Formula; Symmetry; Case; Method; Remark; Result
zinc-blende ZnSe; F-43m; +1% biaxial strain in the (001) plane; PET-OMat-S (machine-learned potential); -; "energy relative to the unstrained cell 1.067 meV/atom; mean in-plane stress, positive in tension 0.720 GPa"
CdZnO2; P3m1; ε_biax = -2% in the (0001) plane; GGA-PBEsol; -; "energy relative to the unstrained cell 5.162 meV/atom; mean in-plane stress, positive in tension -2.952 GPa"
Sn3GeO8; Immm; ε_biax = +1% in the (100) plane; SevenNet-l3i5+D3(BJ) (machine-learned potential); -; "energy relative to the unstrained cell 2.037 meV/atom; mean in-plane stress, positive in tension 2.735 GPa"
Al3GaN4; Pm-3m; (001) biaxial strain, ε_∥ = +2.25%, ε_⊥ = 0; LAK; -; "energy relative to the unstrained cell 14.58 meV/atom; mean in-plane stress, positive in tension 12.64 GPa"
Li2PtC2; P-3m1; uniaxial strain ε = -0.5% along [11-20]; LAK; -; "energy relative to the unstrained cell 0.058 meV/atom; uniaxial stress, positive in tension -0.176 GPa"
HfZrCl8; P2; (001) biaxial strain, ε_∥ = +1.5%, ε_⊥ = 0; PBE+D3(BJ); -; "energy relative to the unstrained cell 0.780 meV/atom; mean in-plane stress, positive in tension 0.482 GPa"
Ti2N2ClBr; Pmm2; ε_biax = -0.75% in the (001) plane; LDA; -; "energy relative to the unstrained cell 1.550 meV/atom; mean in-plane stress, positive in tension -2.040 GPa"
Al2Cu; I4/mmm; +2% [100] uniaxial strain, lateral dimensions fixed; EAM (force field); -; "energy relative to the unstrained cell 5.046 meV/atom; uniaxial stress, positive in tension 5.875 GPa"
In2Ga5AlN8; Cm; (100) biaxial strain, ε_∥ = +4.5%, ε_⊥ = 0; PET-OMat-S+D3(BJ) (machine-learned potential); -; "energy relative to the unstrained cell 55.65 meV/atom; mean in-plane stress, positive in tension 14.48 GPa"
SrSi2; P4_132; ε_biax = -1.5% in the (111) plane; PET-OMat-S (machine-learned potential); -; "energy relative to the unstrained cell 4.377 meV/atom; mean in-plane stress, positive in tension -2.000 GPa"
2H-WSe2; -; ε_biax = +1.2% in the (0001) plane; optB88-vdW; -; "energy relative to the unstrained cell 3.897 meV/atom; mean in-plane stress, positive in tension 2.427 GPa"
HfZr2Nb2O10; R-3m; (0001) biaxial strain, ε_∥ = +2%, ε_⊥ = 0; GGA-PBE; -; "energy relative to the unstrained cell 13.20 meV/atom; mean in-plane stress, positive in tension 9.697 GPa"
BaTaO3; Pm-3m; (111) biaxial strain, ε_∥ = +3%, ε_⊥ = 0; PET-OMAD-S (machine-learned potential); -; "energy relative to the unstrained cell 30.74 meV/atom; mean in-plane stress, positive in tension 11.31 GPa"
Pb4C3Ge; P-4m2; ε_biax = +3% in the (001) plane; revPBE+D3(BJ); doubtful; energy relative to the unstrained cell 9.397 meV/atom
Ca4PBiO; I4mm; ε_biax = +1% in the (100) plane; optB88-vdW; -; "energy relative to the unstrained cell 1.602 meV/atom; mean in-plane stress, positive in tension 1.067 GPa"
Ti3MoN2; Imm2; ε_biax = -1% in the (100) plane; MACE-MPA-0 (machine-learned potential); -; "energy relative to the unstrained cell 2.348 meV/atom; mean in-plane stress, positive in tension -3.064 GPa"
Mg5Zn2O7; R-3m; -2.25% uniaxial strain along [11-20]; CHGNet 0.3.0 (machine-learned potential); -; "energy relative to the unstrained cell 2.938 meV/atom; uniaxial stress, positive in tension -4.491 GPa"
BaS; P6_3/mmc; uniaxial strain ε = +1.6% along [1-100]; GGA-PBE; -; "energy relative to the unstrained cell 1.284 meV/atom; uniaxial stress, positive in tension 0.784 GPa"
Zr3TiO8; I-42m; ε_biax = +2% in the (001) plane; rigid-ion Morse (force field); -; "energy relative to the unstrained cell 16.57 meV/atom; mean in-plane stress, positive in tension 11.40 GPa"
LuInGaAlO6; Cm; uniaxial strain ε = +2.4% along [010]; GGA-PBE; -; "energy relative to the unstrained cell 3.499 meV/atom; uniaxial stress, positive in tension 4.049 GPa"
K2CoNiF6; P4/mmm; ε_biax = -0.5% in the (001) plane; MACE-MPA-0 (machine-learned potential); -; "energy relative to the unstrained cell 0.260 meV/atom; mean in-plane stress, positive in tension -0.620 GPa"
Sn3SiO8; R-3; uniaxial strain ε = +3% along [11-20]; GGA-PBE; -; "energy relative to the unstrained cell 7.851 meV/atom; uniaxial stress, positive in tension 8.061 GPa"
Ga2AlP3; I-4m2; ε_biax = -1.5% in the (001) plane; MACE-MPA-0 (machine-learned potential); -; "energy relative to the unstrained cell 3.533 meV/atom; mean in-plane stress, positive in tension -1.830 GPa"
Pt2NCl; P-4m2; ε_biax = +0.8% in the (001) plane; PET-OMat-S (machine-learned potential); -; "energy relative to the unstrained cell 0.793 meV/atom; mean in-plane stress, positive in tension 0.996 GPa"